Calculated properties

Crystal	Case	Method	Remark	Result
hydroxylated monoclinic HfO<sub>2</sub>(-111) surface (2.3 terminal OH/nm², 2.3 bridging OH/nm²)	surface O atom (bonded to Hf, and to P of the adsorbate; 0.1 Å above the adsorbate-free surface's top heavy atom) beside reacted PCl3 (split into Cl2P (on Hf and O) and Cl (on Hf)), coverage 0.76 × 10¹⁴ cm⁻²	PBEsol ΔSCF on r²SCAN+rVV10 geometries	its lab check passed, but had no case like this; other products may be lower	O 1s core-level binding energy (CLBE, from the surface's pre-adsorption vacuum level, aligned to one measured peak) 536.71 eV; binding energy offset of the oxygen 1s photoemission peak from the substrate's own peak 1.36 eV
hexagonal La<sub>2</sub>O<sub>3</sub>(0001) hydroxylated to 10.0 OH groups/nm²	surface O atom (bonded to H and 2 La, and to Zr of the adsorbate; donating an H bond to O; level with the adsorbate-free surface's top heavy atom; one of 2 alike) beside the adsorbed product of the step O-H* + ZrCl4 → O-ZrCl3* + HCl, coverage 0.83 × 10¹⁴ cm⁻²	PBEsol ΔSCF on r²SCAN+rVV10 geometries	its lab check passed, but had no case like this; one of several forms of this termination; the surface is metastable, as it has a lower form; the product may have lower forms; a little less sure, as it converged slowly	O 1s core-level binding energy (CLBE, from the surface's pre-adsorption vacuum level, aligned to one measured peak) 534.65 eV
Ir(111), with a quarter layer of O in fcc hollows (2×2)	O atom (bonded to C; one of 2 alike) of intact adsorbed Co(CO)3(NO), coverage 0.98 per nm²	RPBE ΔSCF on r²SCAN+rVV10 geometries	its lab check passed, but had no case like this; partly dissociated, with a bond stretched by over 18%; at best metastable, as a reacted form is lower	O 1s core-level binding energy relative to E<sub>F</sub> (calibrated against one experimental peak) 532.46 eV
amorphous Al2O3 with 7.2 OH per nm²	O atom (bonded to C and Si; one of 3 alike) of intact adsorbed Si(OEt)4, coverage 0.45 per nm²	r²SCAN ΔSCF on r²SCAN+rVV10 geometries	its lab check passed, but had no case like this; one small patch, and a learned potential made the glass; the surface is metastable, as it has a lower form	O 1s core-level binding energy (CLBE, from the surface's pre-adsorption vacuum level, aligned to one measured peak) 538.02 eV; binding energy offset of the oxygen 1s photoemission peak from the substrate's own peak 1.98 eV; O 1s initial-state shift vs. the substrate line 1.35 eV; ΔBE_final(O 1s) vs. substrate peak 0.63 eV
hydroxylated anatase TiO<sub>2</sub>(001) at a terminal OH coverage of 4.7 nm⁻²	surface O atom (bonded to 2 Ti, and to Hf of the adsorbate; 1.0 Å below the adsorbate-free surface's top heavy atom; one of 2 alike) beside intact adsorbed Hf(NMe2)4, coverage 0.78 × 10¹⁴ cm⁻²	PBEsol ΔSCF on r²SCAN+rVV10 geometries	its lab check passed, but had no case like this; the real surface's full reconstruction is left out; at best metastable, as a reacted form is lower	O 1s core-level binding energy (CLBE, from the surface's pre-adsorption vacuum level, aligned to one measured peak) 535.72 eV; binding energy offset of the oxygen 1s photoemission peak from the substrate's own peak 0.04 eV
clean (-111) face of ZrO<sub>2</sub> in the monoclinic phase	surface O atom (bonded to 2 Zr, and to Si of the adsorbate; 0.1 Å above the adsorbate-free surface's top heavy atom) beside reacted SiBr4 (split into Br3Si (on O and Zr) and Br (on Zr)), coverage 0.75 × 10¹⁴ cm⁻²	PBEsol ΔSCF on r²SCAN+rVV10 geometries	its lab check passed, but had no case like this; other products may be lower	O 1s core-level binding energy (CLBE, from the surface's pre-adsorption vacuum level, aligned to one measured peak) 536.73 eV; binding energy offset of the oxygen 1s photoemission peak from the substrate's own peak 1.40 eV
α-cristobalite SiO<sub>2</sub>(101) with a surface OCH<sub>3</sub> density of 4.9 nm⁻²	surface O atom (bonded to Si, and to B of the adsorbate; 1.2 Å below the adsorbate-free surface's top heavy atom) beside reacted BCl3 (split into BCl2 (on O) and CH3Cl (with CH3 from the slab, with no bond to the surface)), coverage 0.61 × 10¹⁴ cm⁻²	PBEsol ΔSCF on r²SCAN+rVV10 geometries	its lab check passed, but had no case like this; other products may be lower	O 1s core-level binding energy (CLBE, from the surface's pre-adsorption vacuum level, aligned to one measured peak) 537.52 eV; binding energy offset of the oxygen 1s photoemission peak from the substrate's own peak 0.66 eV
hydroxylated bixbyite Y<sub>2</sub>O<sub>3</sub>(111) surface with 3.1 bridging OH groups per nm²	surface O atom (bonded to 3 Y, and to In of the adsorbate; 0.2 Å below the adsorbate-free surface's top heavy atom; one of 2 alike) beside the adsorbed product of the step O-H* + InMe3 → O-InMe2* + CH4, coverage 0.52 × 10¹⁴ cm⁻²	PBEsol ΔSCF on r²SCAN+rVV10 geometries	its lab check passed, but had no case like this; the product may have lower forms	O 1s core-level binding energy (CLBE, from the surface's pre-adsorption vacuum level, aligned to one measured peak) 533.35 eV; binding energy offset of the oxygen 1s photoemission peak from the substrate's own peak 0.20 eV
bare Cu2O(111)	O atom (bonded to H and C, and to Cu of the surface; donating an H bond to O) of intact adsorbed EtOH, coverage 0.81 per nm²	r²SCAN ΔSCF on r²SCAN+rVV10 geometries	its lab check passed, but had no case like this; another termination may be more stable; the surface is metastable, as it has a lower form; includes a rearrangement of the slab	O 1s core-level binding energy (CLBE, from the surface's pre-adsorption vacuum level, aligned to one measured peak) 538.71 eV; binding energy offset of the oxygen 1s photoemission peak from the substrate's own peak 2.98 eV; O 1s initial-state shift vs. the substrate line 1.12 eV; ΔBE_final(O 1s) vs. substrate peak 1.86 eV
TiN(111), with a full layer of NH in the places of the next N	O atom (in C4H10AlO; bonded to C and Al; accepting an H bond from N) of the adsorbed product of the step N-H* + AlMe2(OiPr) → N-AlMe(OiPr)* + CH4, coverage 1.08 per nm²	RPBE ΔSCF on r²SCAN+rVV10 geometries	its lab check passed, but had no case like this; an idealized termination; the product may have lower forms; the hole is probably overscreened in this small cell	O 1s core-level binding energy relative to E<sub>F</sub> (calibrated against one experimental peak) 531.49 eV
clean Ta(110)	O atom (in C5H12AlO; bonded to C and Al, and to 2 Ta of the surface) of reacted AlMe2(OiPr) (split into C5H12AlO (on Ta) and H (on Ta)), coverage 0.81 × 10¹⁴ cm⁻²	RPBE ΔSCF on r²SCAN+rVV10 geometries	its lab check passed, but had no case like this; other products may be lower	O 1s core-level binding energy relative to E<sub>F</sub> (calibrated against one experimental peak) 532.17 eV
bare MgO(100)	O atom (bonded to H and C, and to Mg of the surface; donating an H bond to O) of intact adsorbed hexafluoroacetylacetone (enol), coverage 0.71 per nm²	r²SCAN ΔSCF on r²SCAN+rVV10 geometries	its lab check passed, but had no case like this; at best metastable, as a reacted form is lower; a bond of the surface opens	O 1s core-level binding energy (CLBE, from the surface's pre-adsorption vacuum level, aligned to one measured peak) 536.92 eV; binding energy offset of the oxygen 1s photoemission peak from the substrate's own peak 3.05 eV; O 1s initial-state shift vs. the substrate line 2.28 eV; ΔBE_final(O 1s) vs. substrate peak 0.77 eV
β-Si<sub>3</sub>N<sub>4</sub> (0001) facet functionalized with OH at 6.0/nm² and NH at 6.0/nm²	surface O atom (bonded to Si, and to Hf of the adsorbate; accepting an H bond from N; 0.1 Å above the adsorbate-free surface's top heavy atom) beside reacted Hf(NEtMe)4 (turned into C12H33HfN4 (with H from the slab, on O)), coverage 0.67 × 10¹⁴ cm⁻²	r²SCAN ΔSCF on r²SCAN+rVV10 geometries	its lab check passed, but had no case like this; the surface is metastable, as it has a lower form; other products may be lower	O 1s core-level binding energy (CLBE, from the surface's pre-adsorption vacuum level, aligned to one measured peak) 536.07 eV
clean Al(111)	O atom (bonded to C, and to Al of the surface; one of 2 alike) of intact adsorbed CO2, coverage 0.91 × 10¹⁴ cm⁻²	r²SCAN ΔSCF on r²SCAN+rVV10 geometries	its lab check passed, but had no case like this; at best metastable, as a reacted form is lower	O 1s core-level binding energy relative to E<sub>F</sub> (calibrated against one experimental peak) 531.11 eV
hydroxylated w-ZnO(0001) with a bridging OH coverage of 5.6 nm⁻²	O atom (bonded to C, and to Zn of the surface; accepting an H bond from O; one of 2 alike) of intact adsorbed CO2, coverage 0.92 × 10¹⁴ cm⁻²	PBEsol ΔSCF on r²SCAN+rVV10 geometries	the slab has an unscreened polarization field; the slab's own field lowers the top's lines by roughly 0.2 eV against the substrate's; a bond of the surface opens	O 1s core-level binding energy (CLBE, from the surface's pre-adsorption vacuum level, aligned to one measured peak) 534.48 eV; binding energy offset of the oxygen 1s photoemission peak from the substrate's own peak 0.96 eV
OH- and H-passivated Ge(100)-2×1 (one of each per dimer, OH lining one side of the row and H the other)	surface O atom (bonded to H and Ge, and to Al of the adsorbate; level with the adsorbate-free surface's top heavy atom) beside the adsorbed product of the step O-H* + AlCl3 → O-AlCl2* + HCl, coverage 0.78 × 10¹⁴ cm⁻²	PBEsol ΔSCF on r²SCAN+rVV10 geometries	its lab check passed, but had no case like this; the product may have lower forms	O 1s core-level binding energy (CLBE, from the surface's pre-adsorption vacuum level, aligned to one measured peak) 537.55 eV
Ti<sub>3</sub>AlC(001)/a-HfO<sub>2</sub>/Ti<sub>3</sub>AlC(001) MIM structure	O atom (bonded to 4 Hf at 2.03 to 2.46 Å; 3.2 Å from the defect's centre; 4.5 Å into the amorphous HfO2 from the electrode's outer plane) at Cl on O's site (1.9 Å into the amorphous HfO2 from the electrode's outer plane) in a stack	LAK ΔSCF on r²SCAN geometries	atoms' shifts narrowly missed their lab check; one small model of the interface; the stack's own moments are left out; the oxide's binding energies are probably too high	Fermi-level-referenced O 1s binding energy (calibrated with one measured line) 531.20 eV
O-enriched TiN(001)/monoclinic HfO<sub>2</sub>(010)/TiN(001) heterostructure (O excess of 7.5 nm⁻²)	added O atom (bonded to 4 Ti at 1.98 to 2.27 Å; 0.3 Å into the electrode from the electrode's outer plane) at interstitial O (0.3 Å into the electrode from the electrode's outer plane) in a stack	PBEsol ΔSCF on r²SCAN geometries	atoms' shifts narrowly missed their lab check; one small model of the interface; includes a wider rearrangement of the stack; atoms move off their sites	Fermi-level-referenced O 1s binding energy (calibrated with one measured line) 530.45 eV
Mo(110) slab with a p(2×1) array of O adatoms in threefold-coordinated hollows (½ monolayer)	surface O atom (bonded to 3 Mo, and to Hf of the adsorbate; 0.2 Å above the adsorbate-free surface's top heavy atom; one of 2 alike) beside reacted Hf(OtBu)4 (split into C12H27HfO3 (on O) and C4H9O (on Mo)), coverage 0.55 × 10¹⁴ cm⁻²	RPBE ΔSCF on r²SCAN+rVV10 geometries	its lab check passed, but had no case like this; other products may be lower	O 1s core-level binding energy relative to E<sub>F</sub> (calibrated against one experimental peak) 530.45 eV
GaN(0001), with OH on three in four of the top Ga atoms and H2O on the rest	surface O atom (bonded to Mo of the adsorbate; accepting an H bond from O; 1.6 Å above the adsorbate-free surface's top heavy atom) beside reacted MoF6 (turned into F6MoO (with O from the slab, on Ga)), coverage 0.95 per nm²	PBEsol ΔSCF on r²SCAN+rVV10 geometries	its lab check passed, but had no case like this; the slab has an unscreened polarization field; the surface is metastable, as it has a lower form; the slab's own field lowers the top's lines by roughly 0.2 eV against the substrate's; other products may be lower; less sure, as electrons probably drifted into a level that the hole pulls down	O 1s core-level binding energy (CLBE, from the surface's pre-adsorption vacuum level, aligned to one measured peak) 536.91 eV